crystal	space group	system	functional	WF [eV]
Sc4Ni3Ga	R-3m	(01-12) surface, no spin	DFT-r2SCAN	3.3
LaIrGe2	Cmcm	(001) surface	DFT-r2SCAN	3.9
S3SbSc4 (10-12)	P63/mmc, hexagonal	-	DFT-r2SCAN	3.6
Pt4Si (112)	P4/nmm, tetragonal	-	r2SCAN+rVV10	5.5
Tl6IO12	R-3	(0001) surface	DFT-r2SCAN	5.2
Nb3Pd (112)	Cmmm, orthorhombic	-	DFT-r2SCAN	4.5
PrTc4Si2	Cmmm	(010) surface	DFT-r2SCAN	2.1
Li3ZnAl2	I41/amd	(101) surface	DFT-r2SCAN	3.5
Ba8HRh2 (001)	C2/m, monoclinic	-	r2SCAN+rVV10	2.5
Fe3ScSi2 (20-21)	P6/mmm, hexagonal	-	DFT-r2SCAN	4.0
TcTiW (010)	Cmcm, orthorhombic	-	DFT-r2SCAN	4.6
MgPd3Sn	C2/c	(001) surface	DFT-r2SCAN	4.5
Ca2InP3Pt7 (116)	I-4m2, tetragonal	-	DFT-r2SCAN	4.4
Ba3Sn2 (100)	P4/mbm, tetragonal	-	r2SCAN+rVV10	2.3
La3Pd12Zr (111)	Im-3m, cubic	-	DFT-r2SCAN	3.8
Ce2Sb (211)	I4/mmm, tetragonal	-	DFT-r2SCAN	2.9